Calculated properties

## Be1 Sb2 Si1 (I-42d)
r²SCAN+rVV10 and r²SCAN results
remark: signs depend on the cell's orientation
e14: -0.09 C/m²
e36: -0.08 C/m²

## CdZn3Se4 (P-4m2)
r²SCAN+rVV10 results
rms displacement of Cd along c at 298 K: 0.124 Å
Cd RMS displacement ⊥ c at 298 K: 0.135 Å
rms displacement of Zn along c at 298 K: 0.117 Å
Zn RMS displacement ⊥ c at 298 K: 0.116 Å
rms displacement of Se along c at 298 K: 0.103 Å
Se RMS displacement ⊥ c at 298 K: 0.103 Å

## Cu1 N1 S1 Zr1 (R-3m)
DFT-r2SCAN results
constant-volume specific heat capacity at 298 K: 0.419 J/(g K)

## Cs1 S2 Yb1 (P63/mmc)
r²SCAN+rVV10 results
phonon contribution to the Helmholtz free energy (T = 50 K): 27 meV atom⁻¹
phonon contribution to the Helmholtz free energy (T = 100 K): 21 meV atom⁻¹
phonon contribution to the Helmholtz free energy (T = 200 K): -2 meV atom⁻¹
phonon contribution to the Helmholtz free energy (T = 298 K): -36 meV atom⁻¹
phonon contribution to the Helmholtz free energy (T = 600 K): -184 meV atom⁻¹
phonon contribution to the Helmholtz free energy (T = 1000 K): -439 meV atom⁻¹

## keatite (SiO2)
DFT-r2SCAN results
max. EO coefficient rij: 0.15 pm/V
max. electro-optic FOM (n³r): 0.51 pm/V
maximum n³r/ε with ε along the applied field: 0.11 pm/V

## cubic perovskite KMnF3
r²SCAN+U and HSE06 results
highest polar longitudinal optical phonon frequency: 505 cm^-1

## InAsSe3 (C2/m)
HSE06+SOC results
S (undoped, 600 K): -312 μV K⁻¹
S (undoped, 900 K): -231 μV K⁻¹

## B20 RhSn, evaluated at temperature T = 600 K
DFT-r2SCAN results
remark: metallic, and in good metals electrons carry most of the heat; by r2SCAN, their part is 15 W/(m K) at 300 K; the lattice part leaves out scattering by electrons, so may be too high
κph: 1.7 W/m-K
lattice thermal conductivity without isotope scattering: 1.7 W/m-K
lattice thermal conductivity at a grain size of 100 nm: 1.5 W/m-K
lattice thermal diffusivity αL: 0.69 mm²/s
isochoric volumetric heat capacity: 2.40 MJ/(m³ K)
anharmonic phonon linewidth as a percentage of phonon frequency (weighted by heat capacity): 3.8